Calculated properties

DFT-PBEsol predicts that ordered In<sub>0.5</sub>Al<sub>0.5</sub>S (C2/c, no. 15) has a formation energy from the elements of -0.81 eV/atom.